Calculated properties

harmonic transition-state theory on rev-vdW-DF2 gives the reaction RuO(chd)* → Ru(chd)* + O* on Ru(10-15) (chd: 1,3-cyclohexadiene) (remark: this method missed its lab check on barriers) a log10 k$_{fwd}$ (s⁻¹) at 200 °C of 6.4, a log10 k$_{fwd}$ (s⁻¹) at 300 °C of 7.7, a log10 k$_{fwd}$ (s⁻¹) at 400 °C of 8.7 and a log₁₀(k_−1/s⁻¹), reverse step, per site with θ = 1 for each reacting adsorbate, T = 300 °C of 3.2. harmonic transition-state theory on RPBE//rev-vdW-DF2 gives CH$_2$CCHCCH* → CHCCHCCH* + H* on Mo(110) a log10 k$_{fwd}$ (s⁻¹) at 200 °C of 11.9, a log10 k$_{fwd}$ (s⁻¹) at 300 °C of 12.2, a log10 k$_{fwd}$ (s⁻¹) at 400 °C of 12.4, a log₁₀(k_−1/s⁻¹), reverse step, per site with θ = 1 for each reacting adsorbate, T = 300 °C of 5.3 and a log10 of the reaction probability per gas-surface collision at 300 °C of 0.0. harmonic transition-state theory on RPBE//rev-vdW-DF2 predicts that CH$_3$C(CH)OH* → CH$_3$C(C)OH* + H* on Rh(111) has a log10 k$_{fwd}$ (s⁻¹) at 200 °C of 13.0, a log10 k$_{fwd}$ (s⁻¹) at 300 °C of 13.1, a log10 k$_{fwd}$ (s⁻¹) at 400 °C of 13.1 and a log₁₀(k_−1/s⁻¹), reverse step, per site with θ = 1 for each reacting adsorbate, T = 300 °C of 5.8. harmonic transition-state theory on optB88-vdW//rev-vdW-DF2 gives the surface step BH$_2$OC(CF$_3$)(CHC(CF$_3$)(O))* → BHOC(CF$_3$)(CHC(CF$_3$)(O))* + H* on the Ir(211) surface (remark: the same calculation in rev-vdW-DF2 missed its lab check on barriers; a bond is so stretched that an adsorbate may be little more than its pieces; the barrier may be far too high, as the path may not begin at the reactant's lowest pose) a log10 k$_{fwd}$ (s⁻¹) at 200 °C of 8.6, a log10 k$_{fwd}$ (s⁻¹) at 300 °C of 9.4 and a log10 k$_{fwd}$ (s⁻¹) at 400 °C of 9.9.